DFT results

Formula  System  Theory  Shortest Ta-Ta distance [Å]  Shortest Ta-Cu distance [Å]  Bader charge of the Ta solute [e]  Expansion normal to the boundary, relative to the clean one [Å]
Ta at the Σ11 (332)[1-10] symmetric tilt grain boundary in fcc Cu  substitutional solute on the Cu site, 3.34 atoms nm⁻²  r2SCAN meta-GGA  2.53  2.67  0.84  0.12